Ru₂Sm₂O₇ pyrochlore by r2SCAN meta-GGA => stiffness coefficient c11 323 GPa, stiffness coefficient c12 147 GPa, stiffness coefficient c44 93.0 GPa
Zr2CoNi6 in C2/m by r2SCAN meta-GGA => stiffness coefficient c44 68.6 GPa, stiffness coefficient c55 64.9 GPa, stiffness coefficient c66 69.9 GPa, stiffness coefficient c15 -14.4 GPa, stiffness coefficient c25 24.0 GPa, stiffness coefficient c35 -4.4 GPa
Ga₂Lu in Imma, No. 74 by r2SCAN meta-GGA => stiffness coefficient c11 162 GPa, stiffness coefficient c12 58.4 GPa, stiffness coefficient c13 67.4 GPa, stiffness coefficient c22 150 GPa, stiffness coefficient c23 47.0 GPa, stiffness coefficient c33 127 GPa
Ni₂ZnAgF₈ in C2/m, No. 12 by r²SCAN+U => stiffness coefficient c46 0.0 GPa
Ti₃ScS₆ in P-1, No. 2 by r2SCAN meta-GGA => stiffness coefficient c24 7.2 GPa, stiffness coefficient c25 2.4 GPa, stiffness coefficient c26 -1.3 GPa, stiffness coefficient c34 1.8 GPa, stiffness coefficient c35 0.5 GPa, stiffness coefficient c36 -1.6 GPa
InZn₆La₂ in P-3m1, No. 164 by r2SCAN meta-GGA => stiffness coefficient c11 89.8 GPa, stiffness coefficient c12 53.1 GPa, stiffness coefficient c13 53.7 GPa, stiffness coefficient c33 110 GPa, stiffness coefficient c44 34.9 GPa, stiffness coefficient c14 15.7 GPa
AlIr₂TaCa in I-4m2, No. 119 by r2SCAN meta-GGA => stiffness coefficient c11 181 GPa, stiffness coefficient c12 124 GPa, stiffness coefficient c13 124 GPa, stiffness coefficient c33 234 GPa, stiffness coefficient c44 32.3 GPa, stiffness coefficient c66 65.1 GPa
Ta₂FeSe₄ in C2/m, No. 12 by r2SCAN meta-GGA => stiffness coefficient c46 -0.4 GPa